crystal	system	theory	remark	metastable (1-/2-) charge transition level above the VBM [eV]	metastable (1-/2-) charge transition level below the CBM [eV]	metastable (2-/3-) charge transition level above the VBM [eV]	metastable (2-/3-) charge transition level below the CBM [eV]	metastable (3-/4-) charge transition level above the VBM [eV]	metastable (3-/4-) charge transition level below the CBM [eV]
rhombohedral LaAlO3	strontium incorporated on the lanthanum sublattice neighboring an aluminum vacancy (Sr(La)–V(Al))	HSE	a level of Sr_La–v_Al may be missing	1.47	4.00	1.37	4.10	1.07	4.39